DFT results

compound & system & theory & Wiberg bond order from Bi to the ligand's carboxyl O & lowest Wiberg bond order from Bi to water & highest Wiberg bond order from Bi to water \\
\hline
aqueous [Bi(C$_{4}$H$_{5}$O$_{6}$)(H$_{2}$O)$_{7}$]²⁺ ion & square antiprismatic, singlet, ligand bound by 1 carboxyl O, protonated at alcohol O ×2 and carboxyl O; ligand, in any protonation state: L-tartrate & ωB97M-V/SMD//B3LYP-D4 with no outer waters & 0.31 & 0.20 & 0.25 \\